Calculated properties

HISS gives Nb3Mo2Cu in P4/mmm a near-Fermi-level density of states (DOS, window half-width ≈ 0.2 eV) of 0.676 states/eV per atom.
vdW-DF3-opt1 gives Au₆NiPd in I4/mmm, No. 139 ((001) biaxial strain, ε = +2%) a near-Fermi-level density of states (DOS, window half-width ≈ 0.2 eV) of 0.427 states/eV per atom.
BEEF-vdW predicts that Hf2Sc4CuAu in Pmmm (+4.5% shear strain between [010] and [001]) has a near-Fermi-level density of states (DOS, window half-width ≈ 0.2 eV) of 1.093 states/eV per atom.
vdW-DF3-opt1 gives V6RhGa in Pm-3 a near-Fermi-level density of states (DOS, window half-width ≈ 0.2 eV) of 1.134 states/eV per atom.
rVV10 predicts that AlCoIrMn in P4/nmm, No. 129 (+2.4% [001] uniaxial strain) has a near-Fermi-level density of states (DOS, window half-width ≈ 0.2 eV) of 0.688 states/eV per atom, a near-EF spin polarization of 82.26 %, a maximum site-projected spin moment of 3.051 Bohr magnetons, a magnetocrystalline anisotropy per atom (positive favours an easy axis over an easy plane) of 0.300 meV per atom, a K_MCA (> 0 for an easy axis) of 3.641 MJ/m³ and a mL (most magnetic element) of 0.064 Bohr magnetons.
r²SCAN predicts that Se₂Te₄V₃ in P3m1, No. 156 (non-spin-polarized) has a near-Fermi-level density of states (DOS, window half-width ≈ 0.2 eV) of 1.145 states/eV per atom.
r²SCAN predicts that aluminum (Al) in R3̄m, No. 166 has a near-Fermi-level density of states (DOS, window half-width ≈ 0.2 eV) of 0.380 states/eV per atom, a ⟨vF⟩ of 13.01 10⁵ m/s, a GH of 34.67 GPa, a VRH Young's modulus of 92.20 GPa, an elastic stiffness c11 of 143.1 GPa and an elastic stiffness c12 of 62.69 GPa. Measurements on Al (Fm-3m) find a Young's modulus of 68.9 GPa (wire). Measurements on Al (fcc, Fm-3m) find a shear modulus of 26 GPa.
vdW-DF3-opt1 gives AsSe₄Y₅ in Immm, No. 71 a near-Fermi-level density of states (DOS, window half-width ≈ 0.2 eV) of 0.460 states/eV per atom.
WC predicts that Ag₆Au in R3̄m, No. 166 (pressurized to 10 GPa) has a near-Fermi-level density of states (DOS, window half-width ≈ 0.2 eV) of 0.268 states/eV per atom.
WC predicts that HgSe2 in Fm-3m (on the lattice of ZnSe2) has a near-Fermi-level density of states (DOS, window half-width ≈ 0.2 eV) of 0.669 states/eV per atom and a ⟨vF⟩ of 7.269 10⁵ m/s.
r2SCAN-L gives AlLaMgY in P4mm, No. 99 (remark: doubtful: the cell isn't fully relaxed) a near-Fermi-level density of states (DOS, window half-width ≈ 0.2 eV) of 0.722 states/eV per atom and a ⟨vF⟩ of 2.414 10⁵ m/s.
GGA-PBEsol gives Mg3ScTe4 in Cmmm (on the lattice of Mg3YTe4) a near-Fermi-level density of states (DOS, window half-width ≈ 0.2 eV) of 0.569 states/eV per atom.
GGA-PBEsol predicts that HgSnBi2 in Fm-3m (on the lattice of CdSnBi2) has a near-Fermi-level density of states (DOS, window half-width ≈ 0.2 eV) of 0.643 states/eV per atom and a ⟨vF⟩ of 8.373 10⁵ m/s.
WC predicts that TaCr2 in Fd-3m has a near-Fermi-level density of states (DOS, window half-width ≈ 0.2 eV) of 1.028 states/eV per atom.
HISS gives ZrPb in Cmcm a near-Fermi-level density of states (DOS, window half-width ≈ 0.2 eV) of 0.387 states/eV per atom and a ⟨vF⟩ of 3.830 10⁵ m/s.
r²SCAN gives Au2CuPbSe4 in I-42m a near-Fermi-level density of states (DOS, window half-width ≈ 0.2 eV) of 0.563 states/eV per atom.